crystal; space group; system; theory; remark; defect formation enthalpy ΔHf [eV]
AgCl6CsSn; P312; neutral V_Cl defect, 27-atom cell, chemical potentials of the pure elements; r2SCAN meta-GGA; -; 2.18
InAlSb2; P-4m2; neutral Sb vacancy (next to 4 Al), 32-atom cell, from the pure elements; AM05; doubtful: it includes the strain energy of another functional's geometry; 3.55
Al7P5As2; R3m; neutral Al interstitial, 56-atom cell, from the pure elements; vdW-DF-cx; doubtful: it includes the strain energy of another functional's geometry; 3.51
PbSn2S3; P-1; neutral Sn vacancy (site 1 of 2), 36-atom cell, from the pure elements; vdW-DF-C09; doubtful: it includes the strain energy of another functional's geometry; 2.58
AsBa2Pt8; Cm; neutral V_Ba defect, 33-atom cell, chemical potentials of the pure elements; r2SCAN meta-GGA; -; 4.90
AlCdCuS3; Cm; neutral V_Cd defect, 36-atom cell, chemical potentials of the pure elements; DFT-LDA; doubtful: it includes the strain energy of another functional's geometry; 2.30
GdCo2Si2; I4/mmm; neutral Si vacancy, 40-atom cell, from the pure elements; PET-OMat-S (machine-learned potential); -; 3.50
Co6Ti7; R-3m; neutral O_i defect, supercell size: 52 atoms, chemical potential limit: Co-rich; BEEF-vdW; doubtful: it includes the strain energy of another functional's geometry; -2.14
AlO6Y3; R-3; neutral Y_i defect, 40-atom cell, chemical potentials of the pure elements; HSE06 hybrid DFT; doubtful: it includes the strain energy of another functional's geometry; 5.59
HfOZr2; Pnna; neutral V_Hf defect, 32-atom cell, chemical potentials of the pure elements; HSE06 hybrid DFT; doubtful: it includes the strain energy of another functional's geometry; 3.11
Cu2Fe2La3Si4; Immm; neutral V_Fe defect, 33-atom cell, chemical potentials of the pure elements; r2SCAN meta-GGA; -; 0.79
Ni3AuInBi; P3m1; neutral Ni vacancy (next to 3 Au, 3 Bi, 2 In and 6 Ni), 36-atom cell, from the pure elements; r2SCAN meta-GGA; -; -0.83
MgO8Zn7; C2; neutral V_Zn defect (site 2 of 4), 32-atom cell, chemical potentials of the pure elements; HSE06 hybrid DFT; doubtful: it includes the strain energy of another functional's geometry; 7.17
SrZnO2; P3121; neutral Sr vacancy, 36-atom cell, from the pure elements; r2SCAN+D3(BJ)-ATM; -; 8.34
Au2Mg4Sn; R-3m; neutral V_Mg defect (11-fold site), 28-atom cell, chemical potentials of the pure elements; r2SCAN+SOC; -; 0.88
Ba5BiGe2; I4/mcm; neutral Ge_i defect, 32-atom cell, chemical potentials of the pure elements; r2SCAN meta-GGA; -; 0.08
CaGaLaSi; Amm2; neutral He_i defect, 28-atom cell, chemical potentials of the pure elements; HSE06 hybrid DFT; doubtful: it includes the strain energy of another functional's geometry; 1.04
CuMo4Nb5; P4/mmm; neutral Cu_Mo defect (8-fold site), 40-atom cell, chemical potentials of the pure elements; SevenNet-0 (machine-learned potential); -; 1.16
Al2As3In2P; P3m1; neutral P_In defect (site 2 of 2), 32-atom cell, chemical potentials of the pure elements; r2SCAN meta-GGA; -; 2.23
SSe4TeZr3; P3m1; neutral Se_Te defect, 36-atom cell, chemical potentials of the pure elements; rev-vdW-DF2; doubtful: it includes the strain energy of another functional's geometry; -0.50
HgS6Zn5; P3m1; neutral V_Zn defect (site 1 of 5), 36-atom cell, chemical potentials of the pure elements; MS1; doubtful: it includes the strain energy of another functional's geometry; 4.16
MoTa3W2; Cmmm; neutral Ta_W defect (site 2 of 3), 36-atom cell, chemical potentials of the pure elements; r2SCAN+SOC; doubtful: it includes the strain energy of another functional's geometry; 0.32
O9SnSr3Ti2; P-3m1; neutral V_Sr defect (site 2 of 2), 30-atom cell, chemical potentials of the pure elements; revTPSS; doubtful: it includes the strain energy of another functional's geometry; 9.02
Cu3TiZn4; P4/mmm; neutral Zn_Ti defect, 32-atom cell, chemical potentials of the pure elements; PET-MAD-S 1.6 (machine-learned potential); -; 0.61
Sc2FeAu; P4/mmm; neutral Sc-on-Fe antisite, 32-atom cell, from the pure elements; r2SCAN+rVV10; -; 0.94
Ba6PdSr2; Fm-3m; neutral N_i defect, 36-atom cell, chemical potentials of the pure elements; PET-OMat-S+D3(BJ) (machine-learned potential); -; -1.19
LaPt2ZnSi; P4/nmm; neutral C interstitial, 30-atom cell, from the pure elements; vdW-DF3-opt2; doubtful: it includes the strain energy of another functional's geometry; 1.67
AgInMg3; Pm-3m; neutral V_Mg defect (14-fold site), 30-atom cell, chemical potentials of the pure elements; HSE06 hybrid DFT; doubtful: it includes the strain energy of another functional's geometry; 0.10
Re2SeTe3; P-1; neutral Re_i defect, 36-atom cell, chemical potentials of the pure elements; r2SCAN+rVV10; -; 4.48
Cd5HgS3Se3; Cm; neutral S_i defect, 36-atom cell, chemical potentials of the pure elements; r2SCAN+SOC; doubtful: it includes the strain energy of another functional's geometry; 1.10
Rb2LaBiSe4; P2/m; neutral Rb vacancy (site 2 of 2), 32-atom cell, from the pure elements; DFT (PBEsol); -; 3.35
Zn8S4Se3Te; Pmm2; neutral S-on-Se antisite (site 2 of 2), 32-atom cell, from the pure elements; SevenNet-0 (machine-learned potential); -; -0.16